Formula  System  Theory  Remark  Average in-plane stress (tensile positive) [GPa]
L10 PtZn  -1% biaxial strain in the (001) plane  LDA  doubtful  -1.866